Simulation summary

formula	symmetry	method	remark	mean distance from Ge to its 6 nearest neighbours [Å]
Ge3O8Ti	C222	r2SCAN	-	1.895
Ge3S8V	Immm	r2SCAN	not the ground state; doubtful	2.418